Simulation summary

Ga₄B₃P₇ (Cm) was studied in GLLB-SC, where its hole effective mass (harmonic mean over directions) equals 0.284 mₑ.
Within optB88-vdW, ordered InSe₀.₅S₀.₅ (P6̄m2) is found to have a hole effective mass (harmonic mean over directions) of 0.145 mₑ.
YAl4BN6 (P3m1) (at 6 GPa) was studied in r2SCAN meta-GGA (remark: doubtful), where its hole effective mass (harmonic mean over directions) equals 0.960 mₑ.
Within DFT-LDA, Ge₄SSe₂Te (Pm) (+3% axial strain in the [001] direction) (remark: doubtful) is found to have a hole effective mass (harmonic mean over directions) of 0.476 mₑ.
Within DFT (PBEsol), TaNO (C2/m) (+0.8% uniaxial strain along [001]) (remark: doubtful) is found to have a hole effective mass (harmonic mean over directions) of 1.077 mₑ.
Ge3SiO8 (P2/m) was studied in r2SCAN meta-GGA, where its hole effective mass (harmonic mean over directions) equals 1.293 mₑ.
Within RPBE, Li6NbAsO8 (P2) (+3% uniaxial strain along [010]) (remark: doubtful) is found to have a hole effective mass (harmonic mean over directions) of 2.056 mₑ.
GaB₃N₂P₂ (P6̄m2) was studied in GFN1-xTB (tight binding) (remark: doubtful: the gap is so narrow that the bands may be inverted), where its hole effective mass (harmonic mean over directions) equals 0.245 mₑ.
CdZn5S3Se3 (Cm) was studied in DFT (PBEsol), where its hole effective mass (harmonic mean over directions) equals 0.319 mₑ.
Within r2SCAN meta-GGA, BaSrTi₂O₆ (P4/mmm) (under biaxial strain of -0.5% in the (110) plane) (remark: doubtful) is found to have a hole effective mass (harmonic mean over directions) of 1.185 mₑ.
Measurements on unstrained ZnS (phase not stated) find a hole mass of 0.59 m_e. 18R-ZnS (R3m) (+0.5% axial strain in the [0001] direction) was studied in DFT (PBEsol), where its hole effective mass (harmonic mean over directions) equals 0.419 mₑ, its strain-induced change in total energy equals 0.148 meV atom⁻¹ and its uniaxial stress σ (positive in tension) equals 0.608 GPa.
Within DFT-LDA, Ta3VO10 (Pm) (at 3 GPa) is found to have a hole effective mass (harmonic mean over directions) of 2.208 mₑ.